Calculated properties

Compound  Space group  System  Method  Remark  Result
Li4HgN2  R-3m  -  LDA  -  atomic volume 10.5 Å^3/atom
Cu3PS4  Pmn21  -0.8% biaxial strain in the (001) plane  HSE  -  computed direct band gap 2.470 eV
Rb2Na2STe  P4mm  -  HSE  -  computed direct band gap 2.805 eV
Sc4CO  P2/m  -  r²SCAN  doubtful: the cells may differ in a second way, such as a distortion that only some of them made, so their differences needn't come from the stated change  density of states N(E) averaged over approximately E_F ± 0.2 eV 0.888 states/eV per atom; unscreened plasma energy averaged over polarisation directions 2.838 eV; direction-averaged ρλ 15.91 10⁻¹⁶ Ω m²
NbTaV  P3m1  -  PET-OMat-S (machine-learned potential)  -  B_0 172 GPa
CsK3Cl4  Cmmm  -  GGA-PBEsol  -  ΔE_f -1.99 eV per atom
CrMoNi8  P4/m  -  BEEF-vdW  -  ΔE_f -0.03 eV per atom
HfNb2C3  Immm  -  r²SCAN  -  computed band-gap energy 0.00 eV